{"formula": "ZnS:Cd (25 cat%), layered hexagonal structure with the layers fixed flat", "case": "stress-free, one quasi-random Zn36Cd12S48 cell", "xc": "DFT (LDA)", "remark": "not checked against measurements", "energy relative to the wurtzite phase [meV per formula unit]": 317.6}
{"formula": "In/Gd co-doped rocksalt AlN with 12.5% In and 12.5% Gd on the cation sites", "case": "stress-free, one quasi-random Al36In6Gd6N48 cell", "xc": "DFT (PBEsol)", "remark": "the same calculation in r2SCAN+rVV10 missed its lab check", "energy relative to the wurtzite phase [meV per formula unit]": 355.7}
{"formula": "Ga/Gd co-doped rocksalt AlN with 4.17% Ga and 4.17% Gd on the cation sites", "case": "stress-free, one quasi-random Al44Ga2Gd2N48 cell", "xc": "DFT (PBEsol)", "remark": "the same calculation in r2SCAN+rVV10 missed its lab check", "energy relative to the wurtzite phase [meV per formula unit]": 283.0}
{"formula": "(Zn, W) co-doped layered hexagonal GaN with 37.5% Zn and 12.5% W on the cation sites, layers held flat", "case": "stress-free, one quasi-random Ga24Zn18W6N48 cell", "xc": "DFT (PBEsol)", "remark": "not checked against measurements; a structure has almost no gap, so the k-mesh may be too coarse; an electronic state is unsure", "energy relative to the wurtzite phase [meV per formula unit]": 199.2}